amorphous InGaZnO4 of low density (5.24 g/cm³), O atom (bonded to 2 In and 1 Zn; 3.17 Å from the defect) at an O vacancy (charge 0; the missing O was bonded to 1 In, 1 Ga and 1 Zn; nearest metals In at 1.4 Å, Ga at 1.4 Å, Zn at 2.6 Å, Zn at 3.4 Å and Zn at 3.5 Å)
functional: r2SCAN
remark: not checked against measurements; a learned potential made the glass; with the core hole its sign may differ
O 1s binding energy shift in the initial-state approximation, relative to the O mean in the pristine film: -0.21 eV
change in the atom's initial-state O 1s binding energy on introducing the defect: -0.01 eV